Crystal	System	Functional	Remark	Result
O vacancy in a stack of orthorhombic Hf0.5Zr0.5O2 between W(001) electrodes	site coordinated to 1 W and 2 Zr, 1.9 Å from the electrode's surface plane at interface 2, 7.5×10¹³ cm⁻²	HSE06	one site in one model; not checked against measurements	defect formation energy at the electrode Fermi level, referenced to O2 molecules 5.43 eV; E_scav(O), this site → interstitial in the electrode interior (negative = exothermic) 5.47 eV; O transfer energy from this site to the nearer interface (negative = favourable) 0.69 eV
nitrogen on oxygen's site in a stack of monoclinic HfO2(010) sandwiched between W(110) electrodes	N = 9.4×10¹³ cm⁻², m-HfO2 site coordinated to 3 Hf, 9.8 Å from the electrode's outermost plane at interface 1	HSE06	one site in one model; not checked against measurements	formation energy at the Fermi energy of the electrode, using N2 and O2 molecules as chemical potential references 3.76 eV
V_O in TiN(001)/m-HfO2(010)/TiN(001) with 7.5 additional O/nm²	N = 9.4×10¹³ cm⁻², m-HfO2 site coordinated to 3 Hf, 9.2 Å from the electrode's outermost plane at interface 2	LAK	one site in one model; not checked against measurements	defect formation energy at the electrode Fermi level, referenced to O2 molecules 6.22 eV; electrode scavenging energy for this O, substituting an interior N that is pushed to or towards the interface, negative if favorable 5.65 eV; energy cost of moving oxygen from this site into an existing nitrogen vacancy in the electrode (negative when favourable) 1.04 eV; O transfer energy from this site to the nearer interface (negative = favourable) 3.97 eV
O interstitial in an Mo(110)-electroded amorphous Al2O3 stack	1.3 Å from the outermost electrode layer at interface 2, areal density 8.9×10¹³ cm⁻²	PBEsol	one site in one model; not checked against measurements	defect formation energy at the electrode Fermi level, referenced to O2 molecules -3.82 eV